Simulation summary

| compound | symmetry | case | theory | defect formation energy [eV] |
|---|---|---|---|---|
| Ga3AlPSb3 | Pmm2 | neutral Sb-on-Al antisite, 32-atom cell, from the pure elements | PET-OMat-S+D3(BJ) (machine-learned potential) | 1.47 |